When NbMnFeGa (space group P-43m) is calculated with GGA-PBEsol, the magnetic moment is 0.2 μB/atom.
We ran rSCAN on Li2MgSnS4 (space group I-4) and found that its effective mass of electrons is 0.44 m_e.
We ran mBEEF on α-SeO2 (at 4.5 GPa) and found that its photon energy at which the absorption coefficient reaches 10 μm⁻¹ is 4.315 eV, its reflectivity at 589 nm is 14.48 %, its n(589 nm) is 2.228, its imaginary refractive index (589 nm) is 0.000, its n(193 nm) is 2.100 and its imaginary refractive index (193 nm) is 1.411. In the lab, SeO2 (P42/mbc) at ambient pressure shows a refractive index of 1.76 (at 589 nm).
When C6H6INO (space group P21) (at 1 GPa) is calculated with r2SCAN+D3(BJ), the hole effective mass (harmonic mean over directions) is 1.448 m_e.